Computed values

[r2SCAN ΔSCF] a-InGaZnO (In:Ga:Zn = 1:3:2), metal with a share of the trapped electrons at an O vacancy holding one H (charge -1; with two electrons trapped on metals) (remark: not checked against measurements; a learned potential made the glass; without the cell's charged background, about 0.2 eV higher per unit of positive charge; some sites may ionize in a larger cell; some sites include a lasting rearrangement of the glass; most sites are probably less stable than at charge +1): minimum Zn 2p core-level binding-energy shift over 11 Zn sites (relative to the Zn mean in the defect-free film) = -0.83 eV, highest Zn 2p core-level shift among 11 Zn sites, relative to the mean Zn 2p binding energy of the defect-free film = 0.41 eV, mean Zn 2p core-level binding-energy shift over the 3 sites bonded to 2 O (relative to the Zn mean in the defect-free film) = 0.38 eV, mean Zn 2p core-level binding-energy shift over the 8 sites bonded to 3 O (relative to the Zn mean in the defect-free film) = -0.34 eV
[LAK on r2SCAN geometries] In₂O₃ in the amorphous state, O atom (bonded to 4 In; 3.62 Å from the defect) at interstitial H (charge +1; as a hydroxyl; nearest metals In at 2.4 Å, In at 2.6 Å, In at 2.7 Å, In at 2.9 Å and In at 3.0 Å) (remark: such values missed their lab check; a learned potential made the glass): ¹⁷O quadrupole coupling C_Q (eQV_zz/h) = 2.50 MHz
[RPBE//r2SCAN+rVV10] fluorinated α-Al2O3(0001), with 10.2 F per nm², reaction Al(OCH3)* + 2 F* → Al vacancy + AlF2(OCH3)(g) at a top Al atom (originally bonded to 3 F and 3 O), in a rebuilt form of the surface, 1.37 nm² cell (remark: not checked against measurements; the surface has many rebuilt forms, and lower ones may exist): energy to desorb the etch product = 3.45 eV
[r2SCAN] α-quartz GeO₂, interstitial Cl (Clᵢ) diffusion, path: the lowest for long-range travel along one line, charge +1 (remark: not checked against measurements): energy barrier to migration with the cell volume changed hydrostatically by -1.5% = 1.016 eV, energy barrier to migration with the cell volume changed hydrostatically by +1.5% = 0.937 eV, hopping barrier for (001) biaxial strain of -2% = 1.072 eV, hopping barrier for (001) biaxial strain of +2% = 0.884 eV, Em under [100] uniaxial stress at -1% strain (most favourable orientation) = 0.973 eV, Em under [100] uniaxial stress at +1% strain (most favourable orientation) = 0.927 eV
[PBEsol on r2SCAN geometries] Ti3SiC2 (P63/mmc), V on Si's site: magnetic moment on the V atom = 0 μ_B
[r2SCAN] a-In-Ga-O (cation ratio In:Ga = 1:2), O atom (bonded to 2 In and 1 Ga; 2.76 Å from the defect) at interstitial H (charge -1; as H on metal; nearest metals In at 1.9 Å, In at 2.0 Å, Ga at 3.2 Å, Ga at 3.2 Å and In at 3.5 Å) (remark: not checked against measurements; a learned potential made the glass; usually not the lowest form at this charge; includes a lasting rearrangement of the glass; without the cell's charged background, about 0.2 eV higher per unit of positive charge; with the core hole its sign may differ): initial-state O 1s binding energy relative to the average for oxygen in the defect-free film = 0.26 eV, defect-induced initial-state shift in the O 1s binding energy of the same atom = 0.08 eV
[r2SCAN] AlAs, C_As-Hᵢ pair, charge -2, C2v symmetry, local vibrational mode: the 2nd highest of 14: harmonic frequency = 1237 cm-1, harmonic frequency calculated in the 64-atom host supercell with one k-point = 1233 cm-1, harmonic frequency with the defect's H replaced by D = 895 cm-1, harmonic frequency with ¹³C substituted for ¹²C at the defect C atom = 1235 cm-1
[HISS] near-interfacial O_i defect in an a-HfO₂/a-InGa₃Zn₂O₈ stack, 6.3 Å into the amorphous InGa3Zn2O8 from interface 1, bonded to 1 Ga + 1 O at charge +1, bonded to 1 Ga + 1 In + 2 Zn at charge -2 (remark: one site in one model; a metastable level in HSE06; the glass itself may hold the carrier; includes a wider rearrangement of the stack; the defect moves or rebonds away from this site; not converged with the cell's size; its depth differs with its charge; the same calculation in HSE06 missed its lab check): trap energy ET − EV for the 0/-1 transition, with respect to the a-InGa₃Zn₂O₈ valence band = 3.63 eV